rutile stannic oxide
functional: PBEsol
remark: doubtful
static dielectric constant: 12.3
expt.: static permittivity = 12.6

beta-cesium chloride, -1% biaxial strain in the (001) plane
functional: PBEsol
static dielectric constant: 5.8
expt.: unstrained CsCl (Pm-3m): static permittivity = 7.2 (infrared reflectivity oscillator fit)

TiSiC2 (space group No. 186), +3% uniaxial strain along [0001]
functional: PBE
remark: doubtful
static dielectric constant: 20.2

Ba2ZrTiO6 (space group No. 139), on the lattice of Sr2ZrTiO6
functional: PBEsol
static dielectric constant: 54.7